rhombohedral ordered Cd0.5Hg0.5Se0.5Te0.5 in R3m was studied in r2SCAN (remark: without LO-TO splitting), where its highest-frequency Γ mode without LO–TO splitting equals 169 cm⁻¹. Within rVV10, trigonal HfMoS3Te in P3m1 (pressure: 1 GPa) (remark: without LO-TO splitting) is found to have a highest-frequency Γ mode without LO–TO splitting of 411 cm⁻¹.